Task: estimate the HSE06 result for As migration by the interstitial mechanism in HfO2 (space group Pca21) (path: the lowest for long-range travel along one line, charge -1) (remark: not checked against measurements).
Answer: E_mig 0.64 eV

Q: What does r2SCAN give for interstitial carbon (C_i) diffusion in alpha-Ta (path: the lowest for long-range travel)?
A: The E_mig is 1.60 eV.

Task: estimate the r2SCAN result for migration of the Ge_Nb–V_Nb pair in Nb (path: the lowest for long-range travel) (remark: an unconfirmed saddle).
Answer: E_mig 0.76 eV

Task: estimate the PBEsol result for Ni_Al-V_Al pair in Al3Ni (space group Pnma) (remark: the same calculation in r2SCAN missed its lab check on diffusion in compounds; its lowest form is Ni vacancy plus 2 × Ni on Al's site; a lower path may exist).
Answer: activation energy for migration along [100] 1.11 eV, activation energy for diffusion along a (formation + migration), stoichiometric crystal at 300 °C 3.45 eV, migration energy along a, referenced to the lowest-energy metastable state on the migration path 0.86 eV, migration energy Em (∥ b) 1.24 eV, Qb (formation plus migration), stoichiometric composition at 300 °C 3.58 eV and migration barrier along the b axis relative to the lowest metastable state on the path 1.07 eV

Task: estimate the r2SCAN result for Cu adatom on CuAl(100) (C2/m, Al/Cu-terminated) (lowest-energy termination of the ideal cut, indices refer to the β = 125° cell) (remark: this method missed its lab check on pure metals' adatoms; a lower path may exist; a lower form of the defect may exist; this ideal face wouldn't be stable in equilibrium).
Answer: migration barrier across [0-10] 1.23 eV and Q⊥ (E_f + Em) for diffusion perpendicular to [0-10], stoichiometric crystal at 300 °C 2.07 eV

Q: What does PBEsol give for diffusion of the Ni self-interstitial along the Σ11 (113)[1-10] symmetric tilt grain boundary in fluorite NiSi2 (remark: not checked against measurements; the defect's lowest form includes an antisite, and might come apart)?
A: The migration energy along [1-10] is 0.60 eV.

Q: What does PBEsol give for Sn migration by the interstitial mechanism in 4H-SiC (space group P63mc) (path: the lowest for long-range travel within one plane, charge +2) (remark: not checked against measurements)?
A: The E_mig is 3.29 eV.

Q: What does r2SCAN give for the Ca adatom on Ca-terminated C15 Al2Ca(100) (ideal cut, lowest-energy termination) (remark: this method missed its lab check on pure metals' adatoms; uses lower magnetic states in which it wasn't relaxed; this ideal face wouldn't be stable in equilibrium)?
A: The migration energy barrier ΔEm for the slower of two perpendicular axes in the surface plane is 0.58 eV, the activation energy of diffusion, formation plus migration (along the slower of two perpendicular surface axes, stoichiometric crystal at 300 °C) is 1.33 eV, the E_mig along the faster of two orthogonal surface directions is 0.55 eV and the activation energy of diffusion, formation plus migration (along the faster of two perpendicular surface axes, stoichiometric crystal at 300 °C) is 1.31 eV.